When one H2O molecule on free-standing monolayer h-BN with a ten-atom hole (two fused rings) whose 8 rim atoms each carry one H (the relaxed defect's two sides differ, and one is called the upper, in its physisorption well on the upper side) is calculated with r2SCAN+rVV10 (remark: the molecule can also react with the sheet), the height of its centre of mass above the sheet's mid-plane is 1.10 Å, the in-plane radial distance r of the center of mass from the defect center is 0.14 angstrom, the angle between the line from the molecule's O to the mean of its H and the normal that points away from the sheet is 70 degrees, the sum of the net atomic Bader charges in the molecule is 0.00 e, the nearest O–H distance (O in the molecule, H in the sheet) is 2.18 angstrom and the shortest distance from the molecule's H to the sheet's H is 1.99 Å.